First-principles data

Q: What does PBEsol on HSE06 geometries give for the mean line of the regular As atoms inside the In0.5Ga0.5As in a stack of Al2O3 on cation-terminated In0.5Ga0.5As(001) (remark: one small model of the interface; the alloy is an ordered stand-in)?
A: The SD of the initial-state As 3d CLS over atomic sites is 0.03 eV.

Q: What does PBEsol on HSE06 geometries give for the mean line of the regular As atoms inside the GaAs in a stack of Al2O3 on Ga-terminated GaAs(001) (remark: one small model of the interface)?
A: The SD of the initial-state As 3d CLS over atomic sites is 0.04 eV.